{"formula": "Ti replacing Al at the coincidence interface of RuAl(110) with O-terminated α-quartz SiO2(0001)", "case": "1.26 nm² of interface per solute atom, surface cell ratio 10:6, relative rotation 0°, residual SiO2 strain 1.1% / -1%", "xc": "DFT (PBEsol)", "remark": "not checked against measurements; an idealized interface, with no sites tried inside the SiO2; the partner has distorted; the interface was relaxed in a higher electronic state", "lowest segregation energy, referenced to a substitutional site in bulk RuAl (negative values favour segregation) [eV]": -0.21}